DFT results

1. InAs (space group #166), Cd_In, +0.8% (111) epitaxial strain, dopant fraction 1/16: PBEsol lattice parameter along the a axis 4.030 Å, c lattice constant 9.648 Å, average distance from the dopant site to its 6 nearest neighbors 2.839 Å, relative variation of the volume per atom -0.385 %
2. ordered In0.5Ga0.5Sb0.75P0.25 (space group #42): PET-MAD-S 1.6 (machine-learned potential) longitudinal sound velocity vl (polycrystalline) 3.970 km s⁻¹, polycrystalline transverse sound velocity 2.223 km s⁻¹, Debye temperature derived from elastic moduli 238.8 K
3. NiPdSi2 (space group #25): r2SCAN cell volume per atom 12.8 Å^3/atom
4. 1T-TiSe2 (space group P-3m1), sheet, 1 layer: rev-vdW-DF2 density of states within about 0.2 eV of the Fermi energy 0.309 states/eV per atom
5. AgInTe2 (space group I-42d), (110) surface, 9.1 Å film: r2SCAN surface energy σ 0.29 J m-2
6. LaSrI4, (001) slab, approximately 9 Å thick, with Se on the outermost I sites: PBE vacuum work function 3.48 eV
7. K2CsCl3 (space group #12): HSE06@PBE calculated E_gap 6.55 eV
8. Al8SbAs5Bi2 (space group I-42m): PET-OMAD-S (machine-learned potential) GH 29.77 GPa, modulus of elasticity (Hill average) 76.00 GPa, highest Gamma-point phonon wavenumber of the calculated cell 356.8 cm⁻¹, alloy formation enthalpy from the P-4m2 parent compounds Al4Sb3Bi and Al4As3Bi 8.851 meV per atom, Poisson's ratio (Hill) 0.277, longitudinal sound velocity vl (polycrystalline) 4.591 km s⁻¹
9. wurtzite ZnS, P_S, 1-in-18 replacement: MACE-MPA-0 (machine-learned potential) ΔE_sub 1.60 eV
10. B2 FeCo(110) surface (space group #221), t_film = 12.1 Å: LDA (VWN) magnetization M 2.23 μB per atom
11. rock-salt SnTe(110) surface (space group #225), t_film = 9.1 Å: r2SCAN valence band maximum below the vacuum level 4.62 eV
12. PAsO4, F_O (site 1 of 3) in a sheet, 1-in-16 replacement: revPBE+D3(BJ) M_tot per cell 1 μB, maximum local spin moment 0.167 μB
13. SrFe2As2 (space group I4/mmm), (100) surface, 6.0 Å film: PBE (remark: doubtful) surface energy σ 1.09 J m-2
14. MnFeNi2 (space group P4mm): MEAM (force field) cell volume per atom 11.6 Å^3/atom
15. Sn3Ni3Zr2Hf (space group #44): GW (G0W0 from PBE) calculated E_gap 0.81 eV
16. Ge2N2O (space group #36), H_O, with 16.7% hydrogen: PBE lattice parameter along the a axis 9.588 Å, unit-cell edge length b 5.863 Å, c lattice constant 5.195 Å, average distance from the dopant site to its 2 nearest neighbors 1.769 Å, relative variation of the volume per atom 1.641 %